Calculated properties

crystal  symmetry  functional  formation energy [eV atom⁻¹]
Pu₂YF₈  C2/m  DFT-r2SCAN  -4.07
FeRh₂Sb  I4/mmm  DFT-r2SCAN  -0.26